r2SCAN meta-GGA gives AlB2-type tantalum diboride (space group No. 191) (uniaxial strain ∥ [11-20]: -1.2%) an electronic DOS in a window of about ±0.2 eV centered on the Fermi energy of 0.329 states/eV per atom, a Fermi velocity averaged over the Fermi surface of 8.993 10⁵ m/s, a Drude plasma energy ħω_p averaged over directions of 9.364 eV, a directionally averaged resistivity–mean free path product of 5.789 10⁻¹⁶ Ω m², a strain energy per atom of 2.134 meV/atom and a uniaxial stress (tension positive) of -6.388 GPa. r2SCAN+rVV10 gives ScGa₂InN₄ (space group No. 65) an electronic DOS in a window of about ±0.2 eV centered on the Fermi energy of 0.068 states/eV per atom. DFT (PBEsol) predicts that Hf₂TiNbN₄ (space group No. 119) has an electronic DOS in a window of about ±0.2 eV centered on the Fermi energy of 0.405 states/eV per atom, an arithmetic mean of the Voigt and Reuss shear moduli of 168.5 GPa, a Young's modulus (Voigt–Reuss–Hill average) of 424.7 GPa, an elastic tensor component C11 of 650.6 GPa, an elastic tensor component C12 of 118.4 GPa and an elastic tensor component C13 of 116.9 GPa. r2SCAN meta-GGA predicts that breithauptite (nickel antimonide) (space group No. 194) has an electronic DOS in a window of about ±0.2 eV centered on the Fermi energy of 0.456 states/eV per atom, a Fermi velocity averaged over the Fermi surface of 6.581 10⁵ m/s, a Drude plasma energy ħω_p averaged over directions of 6.473 eV, an ωp (basal plane) of 6.614 eV, a Drude plasma frequency for light polarized along c of 6.183 eV and a directionally averaged resistivity–mean free path product of 10.00 10⁻¹⁶ Ω m². r2SCAN meta-GGA predicts that Ti₂CGe MAX phase (P = 12 GPa) has an electronic DOS in a window of about ±0.2 eV centered on the Fermi energy of 0.359 states/eV per atom. DFT (PBEsol) predicts that CaIr₂ (space group No. 227) (cell parameters taken from SrIr₂) has an electronic DOS in a window of about ±0.2 eV centered on the Fermi energy of 1.026 states/eV per atom, a Drude plasma energy ħω_p averaged over directions of 3.422 eV and a directionally averaged resistivity–mean free path product of 12.29 10⁻¹⁶ Ω m². vdW-DF-cx predicts that CaRh2P2 (space group I4/mmm) has an electronic DOS in a window of about ±0.2 eV centered on the Fermi energy of 0.574 states/eV per atom. DFT (PBEsol) gives TiNi2Zr (space group Fm-3m) an electronic DOS in a window of about ±0.2 eV centered on the Fermi energy of 1.299 states/eV per atom and a Fermi velocity averaged over the Fermi surface of 3.143 10⁵ m/s. LAK predicts that GaAlSb2 (space group R-3m) has an electronic DOS in a window of about ±0.2 eV centered on the Fermi energy of 0.557 states/eV per atom and a Fermi velocity averaged over the Fermi surface of 8.552 10⁵ m/s. r2SCAN meta-GGA gives AlB2-type VB2 (space group P6/mmm) (+4.5% shear strain between [0001] and [11-20]) an electronic DOS in a window of about ±0.2 eV centered on the Fermi energy of 0.380 states/eV per atom, a Fermi velocity averaged over the Fermi surface of 5.103 10⁵ m/s, a Drude plasma energy ħω_p averaged over directions of 6.161 eV, a directionally averaged resistivity–mean free path product of 7.251 10⁻¹⁶ Ω m², a strain energy per atom of 11.49 meV/atom and a σ_shear of 10.61 GPa. AM05 gives purple gold (AuAl₂) (biaxial ε∥ = +2%, (001) plane) an electronic DOS in a window of about ±0.2 eV centered on the Fermi energy of 0.298 states/eV per atom, a Fermi velocity averaged over the Fermi surface of 10.71 10⁵ m/s, a strain energy per atom of 5.809 meV/atom and an avg. in-plane stress (+ = tension) of 2.702 GPa. DFT (PBE) predicts that rutile rhodium dioxide (cell parameters taken from IrO₂) has an electronic DOS in a window of about ±0.2 eV centered on the Fermi energy of 0.666 states/eV per atom.